When CdIn2SnAs4 [I-42m] is calculated with the study of doping limits (r2SCAN+rVV10, against HSE06's band edges), the n-type Fermi-level pinning position below the conduction band edge is -0.555 eV and the lowest Fermi level attainable by p-type doping, referenced to the VBM is 0.18 eV.
When MnNb2Te6 [C2/m, monoclinic] is calculated with r²SCAN (remark: the magnetic order is undecided), the net magnetic moment μ is 0.00 μB/atom.